First-principles data

Calculations on the yttrium scandium aluminum nitride YScAlN3 (No. 107) with DFT-PBE yield a lattice constant a of 3.268 angstrom, a lattice constant c of 13.49 angstrom, a calculated density of 4.676 g/cm^3 and a mean nearest-neighbour (NN) spacing of 2.069 angstrom.
With DFT-PBE, we obtain for Ta5Ni4P4 (I4/m) a lattice constant a of 9.949 angstrom and a lattice constant c of 3.525 angstrom.
Calculations on Sr2AlTaO6 (P4/mmm) (-1% biaxial strain in the (001) plane) with DFT-PBEsol yield a lattice constant a of 3.885 angstrom, a lattice constant c of 7.852 angstrom, a calculated density of 6.714 g/cm^3, a mean nearest-neighbour (NN) spacing of 2.073 angstrom, a shortest Ta–neighbor distance in the first coordination shell of 1.942 angstrom and a maximum first-shell Ta–neighbour separation r_max of 1.969 angstrom.
Calculations on the strontium aluminum bismuth oxide Sr2AlBiO6 (No. 225) with DFT-PBEsol yield a lattice constant a of 7.947 angstrom, a calculated density of 6.711 g/cm^3 and a mean nearest-neighbour (NN) spacing of 2.101 angstrom.
Calculations on the titanium tin sulfide TiSnS4 (No. 74) (ε_[010] = -1%, uniaxial) with DFT-PBE yield a lattice constant a of 6.982 angstrom, a lattice parameter b of 7.361 angstrom, a lattice constant c of 10.44 angstrom, a calculated density of 3.652 g/cm^3, a mean nearest-neighbour (NN) spacing of 2.481 angstrom and a shortest Ti–neighbor distance in the first coordination shell of 2.441 angstrom.
Experiment gives unstrained NaGdO2 (α-LiFeO2 type, I41/amd) a = 4.66, c = 10.53 Å. With DFT-PBE, we obtain for the sodium gadolinium oxide NaGdO2 (No. 141) (biaxially strained by +3% in the (001) plane) a lattice constant a of 4.818 angstrom, a lattice constant c of 10.26 angstrom, a calculated density of 5.920 g/cm^3, a mean nearest-neighbour (NN) spacing of 2.334 angstrom, a shortest O–neighbor distance in the first coordination shell of 2.305 angstrom and a maximum first-shell O–neighbour separation r_max of 2.423 angstrom.
Calculations on the yttrium vanadium oxide YVO3 (No. 74) (ε_[010] = -1%, uniaxial) with DFT-PBEsol yield a lattice constant a of 5.373 angstrom, a lattice parameter b of 7.606 angstrom, a lattice constant c of 5.377 angstrom, a calculated density of 5.678 g/cm^3, a mean nearest-neighbour (NN) spacing of 2.017 angstrom and a shortest O–neighbor distance in the first coordination shell of 1.962 angstrom.
With DFT-PBEsol, we obtain for SrTi2GeO6 (P4/mmm) a lattice constant a of 3.867 angstrom, a lattice constant c of 7.723 angstrom, a calculated density of 5.061 g/cm^3, a mean nearest-neighbour (NN) spacing of 2.086 angstrom, a shortest Ti–neighbor distance in the first coordination shell of 1.904 angstrom and a maximum first-shell Ti–neighbour separation r_max of 1.957 angstrom.
In the lab, LiInTe2 (I-42d) shows a = 6.419, c = 12.486 Å (tetragonal) and a density of 4.87 g/cm³ (tetragonal). Calculations on chalcopyrite LiInTe2 with DFT-PBE yield a lattice constant a of 6.525 angstrom, a lattice constant c of 12.80 angstrom, a calculated density of 4.593 g/cm^3 and a mean nearest-neighbour (NN) spacing of 2.793 angstrom.
With DFT-PBEsol, we obtain for the magnesium lutetium oxide MgLu2O4 (No. 139) a lattice constant a of 3.731 angstrom, a lattice constant c of 11.49 angstrom, a calculated density of 9.102 g/cm^3 and a mean nearest-neighbour (NN) spacing of 1.996 angstrom.
With DFT-PBEsol, we obtain for intermetallic NaYBi6 (No. 123) (ε_[001] = +1.5%, uniaxial) a lattice constant a of 4.788 angstrom, a lattice constant c of 10.14 angstrom, a calculated density of 9.761 g/cm^3, a mean nearest-neighbour (NN) spacing of 3.385 angstrom, a shortest Na–neighbor distance in the first coordination shell of 3.385 angstrom and a maximum first-shell Na–neighbour separation r_max of 3.499 angstrom.
With PBE+D3(BJ), we obtain for VSSe (No. 156) a lattice constant a of 3.222 angstrom, a lattice constant c of 17.38 angstrom, a calculated density of 5.163 g/cm^3, a mean nearest-neighbour (NN) spacing of 2.394 angstrom, a shortest S–neighbor distance in the first coordination shell of 2.328 angstrom and a maximum first-shell S–neighbour separation r_max of 2.351 angstrom.
With PBE+D3(BJ), we obtain for Bi2SbTe3 (No. 156) (biaxially strained by -2% in the (0001) plane) a lattice constant a of 4.292 angstrom, a lattice constant c of 24.19 angstrom, a calculated density of 7.939 g/cm^3, a mean nearest-neighbour (NN) spacing of 3.058 angstrom, a shortest Bi–neighbor distance in the first coordination shell of 3.038 angstrom and a maximum first-shell Bi–neighbour separation r_max of 3.470 angstrom.
Calculations on In3GaP3Sb (No. 6) with DFT-PBEsol yield a lattice constant a of 7.263 angstrom, a lattice parameter b of 4.173 angstrom, a lattice constant c of 7.301 angstrom, a calculated density of 5.005 g/cm^3, a mean nearest-neighbour (NN) spacing of 2.499 angstrom and a β (conventional cell) of 109.4 °.
Calculations on intermetallic Lu12FeNi2Al2 (No. 139) with DFT-PBE yield a lattice constant a of 9.342 angstrom and a lattice constant c of 9.333 angstrom.
With DFT (LDA), we obtain for the chromium manganese gallium nitride CrMn2GaN (No. 123) a lattice constant a of 3.716 angstrom, a lattice constant c of 7.408 angstrom, a calculated density of 7.972 g/cm^3 and a mean nearest-neighbour (NN) spacing of 2.001 angstrom.